Calculated properties

Calculations on Tb2ThNi2 (space group C2/m) with r²SCAN (remark: 4f moments left out) yield a total magnetic moment per atom of 0.00 Bohr magnetons per atom.